Computed values

[GGA-PBEsol] HgBi2 (space group P-3m1), (11-20) surface, 9.0 Å film: surface energy = 0.37 J/m^2
[GGA-PBEsol] ZrPtGe (space group Pnma), (001) surface, 3.8 Å film: surface energy = 2.07 J/m^2
[PET-OMat-S (machine-learned potential)] Mg₂MnNi₃(10-10) (space group P6₃/mmc), film thickness 4.2 Å: surface energy = 1.55 J/m^2
[SevenNet-l3i5 (machine-learned potential)] Co₂TlSe₂(101) (space group I4/mmm), film thickness 7.3 Å: surface energy = 0.26 J/m^2
[r2SCAN meta-GGA] Nb₄InTe₄Se₄(001) (space group F-43m), film thickness 16.5 Å: surface energy = 0.18 J/m^2
[GGA-PBEsol] AgCdInSe₃(010) (space group Cm), film thickness 10.7 Å: surface energy = 0.32 J/m^2
[SevenNet-l3i5 (machine-learned potential)] NbIr(001) (space group P2₁/m), film thickness 14.6 Å: surface energy = 1.91 J/m^2
[PET-OMat-S (machine-learned potential)] Ag₂CuSn(100) (space group Pmmn), film thickness 4.6 Å: surface energy = 0.64 J/m^2
[HSE06 hybrid DFT] Cs₂AgGaCl₆(110) (space group Fm-3m), film thickness 7.2 Å: surface energy = 0.15 J/m^2
[mBEEF] RuCo₂Ag(11-20) (space group P3m1), film thickness 7.9 Å (remark: doubtful: it includes the strain energy of another functional's geometry): surface energy = 1.43 J/m^2
[HSEsol+SOC] V₂Ir₃Al(110) (space group P4/mmm), film thickness 7.9 Å (remark: doubtful: it includes the strain energy of another functional's geometry): surface energy = 3.20 J/m^2
[r2SCAN meta-GGA] RhNiSi₄(11-20) (space group R-3m), film thickness 5.8 Å: surface energy = 1.47 J/m^2
[r2SCAN meta-GGA] MgZn2Te3 (space group I-4m2), (100) surface, 6.5 Å film: surface energy = 0.36 J/m^2
[HSE06 hybrid DFT] Mo2BC (space group Cmcm), (100) surface, 7.7 Å film (remark: doubtful: it includes the strain energy of another functional's geometry): surface energy = 3.34 J/m^2
[PET-OMat-S (machine-learned potential)] FeAl(001) (space group Imma), film thickness 8.2 Å: surface energy = 1.56 J/m^2
[EAM (force field)] AgCu (space group P4/mmm), (110) surface, 6.1 Å film: surface energy = 1.20 J/m^2